Computed values

compound	theory	remark	result
ThN (100)/InN (10-10) interface	r2SCAN+rVV10	this method failed a lab check: work of separation	work of separation per unit area 2.68 J/m^2
P3221 SiO2(10-11) on Immm Li2PdO2(001), fit 2	r2SCAN+rVV10 with HSE06 band edges	-	valence band lineup (SiO2 measured from Li2PdO2) -2.52 eV; conduction band lineup (SiO2 measured from Li2PdO2) 2.10 eV
Sb on InAlAs2(001)	r2SCAN with HSE06 band edges	this method failed a lab check: a barrier's change between two contacts on one III–V crystal; this method failed a lab check: a barrier's change between two nitrides or other such compounds on Si or Ge	n-type barrier height 0.378 eV; p-type barrier height 0.982 eV
Ca2ZnN2 (001)/Cu2HgSiTe4 (110) heterointerface	r2SCAN+rVV10 with HSE06 band edges	-	valence band lineup (Ca2ZnN2 measured from Cu2HgSiTe4) 0.268 eV; conduction band lineup (Ca2ZnN2 measured from Cu2HgSiTe4) 1.17 eV
Ta (111)/TiS2 (0001) interface	r2SCAN+rVV10	this method failed a lab check: work of separation	work of separation per unit area 2.73 J/m^2
MoSeS/MoSeTe van der Waals heterostructure	HSE06 with r2SCAN's spin-orbit shift	-	computed bandgap of MoSeTe 1.59 eV; computed bandgap of MoSeS 1.94 eV
Ag(111) on HfO2(001) (baddeleyite structure)	r2SCAN+rVV10	-	metal–substrate distance 2.07 Å
BaTixGe1−xO3 (x = 0.5)/KNbO3 heterojunction, pseudomorphic on BaTi0.5Ge0.5O3(001)	a dielectric-dependent hybrid + SOC	-	valence band lineup (BaTi0.5Ge0.5O3 measured from KNbO3) 0.114 eV; computed bandgap of BaTi0.5Ge0.5O3 4.28 eV; computed bandgap of KNbO3 2.93 eV